DFT results

[hybrid DFT (HSE06)] K4Ta3NbO12 (space group No. 229), W(Ta), 1 in 6 (remark: doubtful): total spin moment per cell = 0.500 Bohr magnetons, maximum site-projected spin moment = 0.177 Bohr magnetons
[v2-sregTM] Ti3NbCo4 (space group No. 123): average DOS within approximately ±0.4 eV of the Fermi level = 1.114 states/eV per atom
[SevenNet-0 (machine-learned potential)] TbZrSb(100) (space group No. 139), 4.2 Å film: surface energy γ = 1.04 J/m²
[GAM] MgHgPb2As4 (space group No. 5): V/N = 32.5 Å³/atom